Simulation summary

When CsTmZnSe3 [Cmcm] is calculated with r²SCAN+rVV10 (remark: 4f levels left out), the pressure coefficient of the band gap dE_g/dP is -68.9 meV/GPa, the calculated band-gap deformation potential dE_g/d ln V is 2.01 eV, the calculated volume deformation potential of the minimum direct band gap is 0.24 eV and the B is 29.1 GPa.